Compound & Symmetry & System & Theory & Result \\
\hline
Fe2SBr2 & Ibam & - & r2SCAN+rVV10 & calculated band-gap energy 0.83 eV \\
monoclinic Cu5 S4 Y1 & P2_1/c & - & r2SCAN+rVV10 & calculated minimum vertical gap between the valence and conduction bands 1.17 eV \\
tetragonal thallium gallium diselenide & P4_12_12 & - & r2SCAN+rVV10 & modulus of rigidity 9 GPa; modulus of elasticity 25 GPa \\
hexagonal Cr4 Hf1 Te5 & P-6m2 & - & DFT-r2SCAN & modulus of rigidity 27 GPa; modulus of elasticity 71 GPa \\
ZnCrTiSe3S & Pmm2 & - & r2SCAN+rVV10 & largest atomic magnetic moment 2.89 μB; spontaneous magnetization 0.00 T; energy advantage of parallel spin alignment over the best alternative arrangement -1 meV per magnetic atom \\
cubic Ca1 Ni4 O8 & F-43m & no spin & DFT-r2SCAN & calculated band-gap energy 0.00 eV \\
tetragonal Ni1 O5 Sr3 & P4/mmm & - & DFT-r2SCAN & formation energy per atom -2.36 eV atom⁻¹ \\
cubic Lu2 Mo1 N4 & Fd-3m & no spin & DFT-r2SCAN & ρ 8.93 g cm⁻³; energy of cohesion 6.04 eV atom⁻¹ \\
triclinic Ba2 Be1 O5 Sr2 & P-1 & - & DFT-r2SCAN & magnetic moment 0.00 μB/atom \\
LaMo2Al20 & Fd-3m & (100) surface & DFT-r2SCAN & surface energy 1.11 J/m^2 \\
trigonal B3 N3 S1 Sb2 Te2 & P321 & - & DFT-HSE06 & calculated minimum vertical gap between the valence and conduction bands 1.09 eV; calculated electronic band gap E_g with SOC included 0.53 eV \\
tetragonal Al1 Co4 & I4/m & - & DFT-r2SCAN & volume per atom 11.3 Å3/atom \\